First-principles data

With r²SCAN, we obtain for interstitial H adjacent to Ca incorporated on the Al sublattice in α-alumina (space group R$\bar{3}$c, rhombohedral) (charge state 0) a Q_Al (Bader, single atom at r = 2.7 Å from the defect centre) of 2.51 e, a Q_O (Bader, single atom at r = 2.7 Å from the defect centre) of -1.66 e, a Q_O (Bader, single atom at r = 2.8 Å from the defect centre) of -1.62 e, a Q_O (Bader, single atom at r = 3.3 Å from the defect centre) of -1.67 e, a mean Bader charge per atom for 2 O atoms lying 3.4 Å from the defect center of -1.65 e and a Q_Al (Bader, single atom at r = 3.8 Å from the defect centre) of 2.51 e.